{"compound": "Cu adatom on (001)-oriented C2/m CuAl with a mixed Al/Cu top layer", "system": "ideal cut, lowest-energy termination, cell with β = 125°", "method": "r2SCAN", "remark": "not checked against measurements", "Vineyard hopping prefactor ν, [0-10] direction [THz]": 2.5, "TS imaginary frequency, magnitude, [0-10] direction [THz]": 2.1}
{"compound": "cubic CoSi2", "space_group": "Fm-3m, No. 225", "system": "Co self-interstitial (Co_i)", "method": "r2SCAN", "remark": "not checked against measurements; the vibrations may not be converged with the k-points", "effective attempt frequency ν* from the Vineyard formula [THz]": 0.87}
{"compound": "aluminum vacancy on the Al/Zr-terminated (111) surface of Cu3Au-type Al3Zr", "system": "ideal cut", "method": "r2SCAN", "remark": "not checked against measurements", "frequency factor from Vineyard theory [THz]": 11, "magnitude of the imaginary barrier frequency [THz]": 3.7}